Calculated properties

DFT-LDA run on orthorhombic Al3GaPAs3 (Amm2), lead-for-aluminum substitution (Pb_Al) (next to 4 As), 1 out of 18 (remark: doubtful: it includes the strain energy of another functional's geometry) finished: substitution energy = 2.23 eV
DFT-LDA run on Sc3MnAl3Si2 (P31m), Sb substituting for Si, 1 in 6 (remark: not the ground state; doubtful: it includes the strain energy of another functional's geometry) finished: substitution energy = 0.47 eV
DFT (PBEsol) run on WN2 (Fd-3m), S substituting for N, 1 in 16 finished: substitution energy = 0.45 eV
HSE06 hybrid DFT run on τ-Al3Co20B6, selenium-for-boron substitution (Se_B), 1 out of 6 (remark: doubtful: it includes the strain energy of another functional's geometry) finished: substitution energy = 1.08 eV
r2SCAN meta-GGA run on HgZn3S3Te (P3m1), P substituting for S (next to 3 Hg and 1 Zn), 1 in 12 finished: substitution energy = 1.20 eV
r2SCAN+D3(BJ) run on wurtzite-stannite SnHgAg2Se4, antimony-for-silver substitution (Sb_Ag), 1 out of 8 (remark: doubtful) finished: substitution energy = 1.10 eV
r2SCAN+rVV10 run on cubic Pt3Co (Pm-3m), palladium-for-cobalt substitution (Pd_Co), 1 out of 8 finished: substitution energy = 0.31 eV
DFT-LDA run on monoclinic Al4In3As4Sb3 (Cm), magnesium-for-aluminum substitution (Mg_Al) (site 4 of 4), 1 out of 12 (remark: doubtful: it includes the strain energy of another functional's geometry) finished: substitution energy = 0.22 eV